First-principles data

Zr₃Sc (Pm3̄m) by DFT (PBE) (remark: doubtful) -> density of states at the Fermi level 1.631 states/eV per atom
NbSi4C5 (I-4m2) by DFT (PBEsol) -> density of states at the Fermi level 0.262 states/eV per atom
Ti₄Al₂CN (P3̄m1) by DFT-LDA -> density of states at the Fermi level 0.498 states/eV per atom
IrCuAl (P3m1), cell parameters taken from CoCuAl by DFT (PBEsol) -> density of states at the Fermi level 0.454 states/eV per atom, mean Fermi velocity 5.773 10⁵ m/s